DFT results

LiMnS2 (#141) / r2SCAN+rVV10 / net moment: 0.00 μB/atom
K2PdBr5 (#12) / r2SCAN+rVV10 / net moment: 0.00 μB/atom
Sr(OH)2·H2O (#44) / r2SCAN+rVV10 / net moment: 0.00 μB/atom
Ba2CrF6 (#139) / r2SCAN (remark: the magnetic order is undecided) / net moment: 0.44 μB/atom
Pt5CuBe (P4/mmm) / r2SCAN / net moment: 0.00 μB/atom
Hf2NiAs2 (#194) / r2SCAN / net moment: 0.00 μB/atom
zinc molybdate (#216) / r2SCAN / net moment: 0.00 μB/atom
KMg(CO3)(HCO3)·H2O (#1) / PBE0 / net moment: 0.00 μB/atom
Ti4SiSb2 (I4/mcm) / PBE / net moment: 0.00 μB/atom
NaAlGeSe4 (#82) / r2SCAN+rVV10 / net moment: 0.00 μB/atom
KCoFe3O7 (P3) / r2SCAN+U / net moment: 0.00 μB/atom
Sc2GaN3 (#36) / r2SCAN / net moment: 0.00 μB/atom
FeAl3O6 (R3) / r2SCAN / net moment: 0.00 μB/atom
ReMnB (#69) / r2SCAN / net moment: 0.00 μB/atom
FeCr2Te4 (C2/m) / r2SCAN / net moment: 1.40 μB/atom
MnFe2B3 (#14) / r2SCAN / net moment: 1.06 μB/atom
CeOBr2 (#194) / r2SCAN+rVV10 / net moment: 0.00 μB/atom
Cs2Hg3Te4 (#132) / r2SCAN / net moment: 0.00 μB/atom
Rb2NiVF6 (#225) / r2SCAN / net moment: 0.50 μB/atom
ZnHfTeO6 (#102) / r2SCANh / net moment: 0.00 μB/atom
HfCr6Be6 (#71) / r2SCAN / net moment: 0.00 μB/atom
AgGdO2 (R-3m) / r2SCAN / net moment: 0.00 μB/atom
KLaPt2O6 (#12) / r2SCAN+rVV10 / net moment: 0.00 μB/atom
RuRh3Ga4 (#229) / r2SCAN / net moment: 0.00 μB/atom
NBBF (#155) / r2SCAN / net moment: 0.00 μB/atom
EuOs2Ge2 (I4/mmm) / r2SCAN / net moment: 1.38 μB/atom
Fr9Mn2O2F9 (#139) / r2SCAN+U / net moment: 0.00 μB/atom
RaCrO4 (#141) / r2SCAN+U / net moment: 0.00 μB/atom
CsAtF (I4/mmm) / r2SCAN+rVV10 / net moment: 0.00 μB/atom
Na2OsNbO6 (#12) / r2SCAN / net moment: 0.00 μB/atom
Li2PbF6 (P-31m) / r2SCAN+rVV10 / net moment: 0.00 μB/atom
LiFe2O2N (#36) / PBE / net moment: 0.00 μB/atom